Computed values

According to r2SCAN+U+rVV10, the (111̄) surface of YCu₂O₄ (space group C2/c) has a surface energy σ of 1.85 J m⁻². According to r2SCAN, the (001) surface of Sc₂NiSi₂ (space group C2/m) has a surface energy σ of 1.56 J m⁻². According to r2SCAN, the (001) surface of Zr₃SnO₇ (space group Pmmn) has a surface energy σ of 0.09 J m⁻². At the r2SCAN level, the (110) surface of famatinite Cu₃SbS₄ shows a surface energy σ of 0.34 J m⁻². At the r2SCAN level, the (100) surface of Nb₆O (space group C2/m) shows a surface energy σ of 2.40 J m⁻². According to r2SCAN, the (101̄1) surface of Bi₆Al₅IrTe₆O₃₆ (space group P321) (remark: may be polar) has a surface energy σ of 1.10 J m⁻². According to r2SCAN+rVV10, the (001) surface of Li₂TlMgSbSe₄ (space group Cm) (remark: may be polar) has a surface energy σ of 0.41 J m⁻². At the r2SCAN level, the (022̄1) surface of δ-Ni₂Al₃ (no spin) shows a surface energy σ of 2.00 J m⁻². According to r2SCAN, the (011) surface of Hf₂ZrTi₂Os₅Ir₅Al₅ (space group C2) (remark: may be polar) has a surface energy σ of 2.93 J m⁻². At the r2SCAN level, the (011) surface of Cu3VSe4 (space group Pmn21) (remark: may be polar) shows a surface energy σ of 0.35 J m⁻². At the r2SCAN+rVV10 level, the (101̄) surface of PbLa₃Sb₄Se₄S₈ (space group Pm) shows a surface energy σ of 0.39 J m⁻². At the r2SCAN level, the (0001) surface of Sc₂Zr₄Pb₂C₅ (space group P3̄m1) shows a surface energy σ of 0.35 J m⁻².